Calculated properties

[PBE+D3(BJ)] CdI2-type I2Mg, nanosheet, 1 layer: electron affinity = 2.7 eV